DFT results

Calculations on CCHCHCHC* → CHCHCHC* + C* on N-precovered Rh(111) (4.0 N/nm²) (supercell area of 1.01 nm²) with r2SCAN+rVV10//rev-vdW-DF2 (remark: the same calculation in rev-vdW-DF2 missed its lab check on clean surfaces' barriers; the layer rearranges into a higher form than its reference, and a lower one may exist; the slab's lower magnetic state isn't used) yield a reverse activation barrier from the separately adsorbed products of 0.88 eV.
With PBEsol (partly with r2SCAN force constants) + T-matrix and Boltzmann transport, we obtain for Ta on Al's site in alpha-Al2O3 in R-3c (charge +2, no free-carrier scattering, 1e20 defects/cm³, averaged over directions) (remark: the same calculation in r2SCAN missed its lab check on dopants that give free carriers; the defect's scattering is probably a little low; may not be converged in the phonon mesh) a lattice thermal conductivity at 300 K (with only the defect's force-constant change) of 30.5 W/(m K).
Calculations on Hhfac adsorbed on Ru(0001) (Hhfac: hexafluoroacetylacetone (enol)) with optB88-vdW//rev-vdW-DF2 (remark: the same calculation in rev-vdW-DF2 missed its lab check on binding energies) yield a harmonic free energy of adsorption at 10 Pa (200 °C) of -0.81 eV, a harmonic free energy of adsorption at 10 Pa (300 °C) of -0.50 eV and a harmonic free energy of adsorption at 10 Pa (400 °C) of -0.19 eV.
Calculations on the gas-phase dissociative electron attachment e⁻ + TaFCl4 → TaFCl3 + Cl⁻ with PBE0-D3(BJ)//ωB97X-D3(BJ) (remark: not checked against measurements) yield a thermochemical threshold energy at 0 K of 0.31 eV.
Calculations on dissociative electron capture by gaseous NClBr2 to give NBr2 + Cl⁻ with PBE0-D3(BJ)//ωB97X-D3(BJ) (remark: not checked against measurements) yield a thermochemical threshold energy at 0 K of -2.01 eV.
With HISS, we obtain for an N dangling bond (backed by two Si) near the interface of Si3N4 on the polar faces of GaN (3.3 Å into the amorphous Si3N4 from interface 2, the N face, (000-1), of GaN against Si3N4, total charge 0, reaction: N-H → bare N + H on a nearby anion) (remark: one path at one site in one model; the reactants have a lower arrangement; not checked against measurements) an energy of the initial state relative to the neutral passivated site alone of 0.33 eV.
With r2SCAN+rVV10, we obtain for a single Mo adatom on diamond(111), with one H on each top C atom (remark: this method missed its lab check on metal adatoms; the adatom is metastable, as it's lower once it enters or rearranges the surface; it has partly or wholly broken a bond of the surface) an adsorption energy from the free atom (negative if bound) of -0.347 eV.
With r2SCAN+rVV10, we obtain for ZrO2 with the monoclinic P21/c structure, Fe acceptors on 6.25% of the cation sublattice, O-site vacancies (1.56%) providing charge compensation (zero external stress, random alloy modelled by one Zr30Fe2O63 SQS) a mean Bader charge of Fe of 1.86 e, a mean Bader charge of Zr of 2.68 e and a mean Bader charge of O of -1.33 e.
With RPBE//rev-vdW-DF2, we obtain for adsorbed CH3CH2NHCH3 on Ni/Si-terminated NiSi(111) (remark: the same calculation in rev-vdW-DF2 missed its lab check) an adsorption energy (negative if bound) of -0.66 eV and a formation energy (against CH4(g), NH3(g) and H2(g)) of 2.24 eV.
With rev-vdW-DF2//r2SCAN+rVV10, we obtain for the reaction HfCp(OMe)3 → C8H13HfO3* + H* (by C-H scission, with the H going to the surface's N; HfCp(OMe)3 = (cyclopentadienyl)trimethoxohafnium) on clean (100)-oriented TiN surface (surface cell area 1.16 nm²) (remark: r2SCAN+rVV10 missed its lab check on barriers; crowded by its periodic images) an activation barrier (from the adsorbed state) of 1.16 eV and a transition-state energy (relative to the separated reactants) of -1.71 eV.
Calculations on polar orthorhombic (Pca21) HfO2 with Mo on 6.25% of the cation sites and compensating vacancies on 3.12% of the cation sites (stress-free, one quasi-random Hf29Mo2O64 cell, uniform polarization reversal through the tetragonal structure) with HSE06 on r2SCAN+rVV10 geometries (remark: not checked against measurements; the tetragonal structure is distorted) yield a switching barrier of 48.3 meV per formula unit.
Calculations on the Sn(Si)-V(Si) associate in diamond cubic silicon in Fd-3m, No. 227 (charge -1, spin 1/2, about C2h symmetry, nucleus: Si with 3 Si at 2.34 to 2.40 Å and 1 Sn at 2.84 Å, with the most spin, mean of 4 alike) with r2SCAN on HSE06 geometries (remark: sensitive to the k-mesh) yield a net spin on the atom (in its Voronoi cell) of 0.163 electrons.
With CCSD(T)//ωB97X-D3(BJ), we obtain for the reaction HfCl3(NH2)(g) + e⁻ → HfCl3⁺(g) + NH2⁻(g) + e⁻ (remark: not checked against measurements) a thermochemical threshold energy at 0 K of 11.70 eV.
Calculations on tricarbonyl(trimethylenemethane)ruthenium adsorbed on a full inhibitor layer of 2,2,6,6-tetramethyl-3,5-heptanedione (enol) (bound by Hthd → C11H19O2* + ½ H2; 1.3 per nm²), less one molecule per cell, on pristine Cu(111) (surface cell area 1.48 nm²) with transition-state theory on rev-vdW-DF2//r2SCAN+rVV10 (remark: not checked against measurements; the inhibitors move aside, over an unknown barrier; with estimated vibrations) yield a Arrhenius activation energy of molecular desorption (250 °C) of 0.72 eV, a log10 of the rate constant of molecular desorption in s⁻¹ (150 °C) of 9.0, a log10 of the rate constant of molecular desorption in s⁻¹ (250 °C) of 10.7 and a log10 of the rate constant of molecular desorption in s⁻¹ (350 °C) of 11.8.
Calculations on the aqueous cleavage of the Si-N bond of Si(NH2)2F-NHSiH3 (a cluster model of silicon nitride) by HO2⁻ (keeping its O-O bond) (3 additional explicit water molecules, 1 M etchant, associative mechanism) with ωB97M-V/C-PCM//B3LYP-D4 (remark: this method missed its lab check; probably overstates the barrier, as another protonated group would leave first; ωB97M-V's Si-N barriers are far below those from measured etch rates) yield a Gibbs energy barrier at 25 °C (largest rise from the reactants or any minimum reached first, even off the path) of 51.3 kJ/mol and a log10 of the Eyring rate per bond in s⁻¹ (25 °C, 1 mol/L of etchant) of 3.8.
With r2SCAN-D4/SMD//B3LYP-D4, we obtain for the aqueous cleavage of the Si-Si bond of SiH(SiH3)2-SiH3 (a cluster model of silicon) by F⁻ (3 further explicit waters, etchant at 1 mol/L, direct path with no adduct) (remark: this method missed its lab check) a Gibbs energy barrier at 25 °C (largest rise from the reactants or any minimum reached first) of 127.2 kJ/mol and a log10 of the Eyring rate per bond in s⁻¹ (25 °C, 1 mol/L of etchant) of -9.5.
Calculations on the reaction O-H* + Sn(tBu)(NMe2)3 → O-Sn(tBu)(NMe2)2* + HNMe2 (first ligand exchange) on hydroxyl-covered β-Ga2O3(010) surface bearing 5.8 terminal and 5.8 bridging OH groups nm⁻² (1.37 nm² supercell) with rev-vdW-DF2//r2SCAN+rVV10 (remark: not checked against measurements; other bonds change too) yield a reaction energy (from the separated reactants to the separated products) of -1.24 eV and a reaction energy (from the separated reactants to the adsorbed products, before desorption) of -1.26 eV.
Calculations on cyclo[CH2CH2CH2CH2CH]* → cyclo[CH2CH2CH2CHCH]* + H* on Al-terminated θ-CuAl2(001) with rev-vdW-DF2 yield a C-H distance in the transition state (breaking bond) of 1.92 Å, a magnitude of the transition state's imaginary frequency (rigid slab) of 293 cm-1, a net Bader charge on the adsorbate in the transition state of -0.86 e and a zero-point correction to the forward barrier of -0.16 eV.
Calculations on Cl⁻ formation from gaseous SiH2Cl2 by electron-induced ion-pair dissociation, leaving SiH2Cl⁺ with ωB97M-V//ωB97X-D3(BJ) (remark: not checked against measurements) yield a thermochemical threshold energy at 0 K of 8.95 eV.
With r2SCAN+rVV10, we obtain for an unsupported (110) thin film of polar orthorhombic HfO2 (space group Pmn21) with a thickness of 5 metal-atom layers (Miller indices referred to a 3.4 × 5.1 × 3.8 Å cell, 2 H2O adsorbed per 47 Å² surface cell on each side) (remark: not checked against measurements; sensitive to the arrangement of H) a mean bond length of O bound to 3 cations (at the face with the lower vacuum level) of 2.12 Å, a mean Bader charge of O bound to 3 cations (at the face with the lower vacuum level) of -1.31 e, a mean bond length of O bound to 4 cations (at the face with the lower vacuum level) of 2.21 Å, a mean Bader charge of O bound to 4 cations (at the face with the lower vacuum level) of -1.36 e, a mean bond length of OH bound to 1 cation (at the face with the lower vacuum level) of 2.05 Å and a mean Bader charge of OH bound to 1 cation (at the face with the lower vacuum level) of -0.66 e.
Calculations on Li5Ni3N3 in P-62m with r2SCAN + Boltzmann transport (remark: this method missed its lab check) yield a phonon-limited resistivity at 373 K (along a) of 70.2 μΩ cm, a phonon-limited resistivity at 373 K (along c) of 1.27 μΩ cm and a phonon-limited resistivity at 373 K (averaged over directions) of 3.68 μΩ cm.
With r2SCAN+rVV10, we obtain for a near-interface Ge dangling bond with three Ge back-bonds at GeO2/Ge(001) (0.9 Å into the Ge from interface 1, total charge 0, reaction: Ge-H + H2O → Ge-OH + H2) (remark: one path at one site in one model; not checked against measurements) a forward barrier of 1.75 eV.
With CCSD(T)//ωB97X-D3(BJ), we obtain for vapor-phase MgCl(NCO) splitting into neutral MgCl and NCO fragments (remark: not checked against measurements) a bond dissociation energy at 0 K of 4.79 eV.
Calculations on one CH4 molecule in Si22C22O33H66 model of organosilicate glass (SiCOH) with a methyl-to-silicon ratio of 1 (in one cell's bottleneck (nearest atom of the empty glass 2.01 Å from its center), at the TS, where the tightest contact is H···H at 2.11 Å) with r2SCAN+rVV10 (remark: the glass is a bond-switching model; what the saddle joins is unconfirmed; a lower path may be missing; the top is approximate, as no saddle converged) yield a harmonic wavenumber of the guest with the glass held still (13th highest mode) of 150 cm-1 and a harmonic wavenumber of the guest with the glass held still (14th highest mode) of 120 cm-1.